Calculated properties

Hf2Cd2N (hafnium cadmium nitride) in P-3m1, no. 164 was studied in DFT (LDA), where its volume per atom equals 16.7 Å³/atom.
The (001) surface of Tl2HfO3 in P21 was studied in r²SCAN+rVV10, where its surface energy per unit area equals 0.35 J/m².
Within DFT-r2SCAN, Be9C3N2 in Pnnm, no. 58 is found to have a ρ_calc of 2.54 g cm⁻³, a signed distance to the hull of all other phases (positive above) of 45 meV/atom and an atomisation energy per atom of 5.33 eV per atom.
ScTe in Fm-3m was studied in r²SCAN+rVV10, where its ΔEf equals -1.29 eV per atom.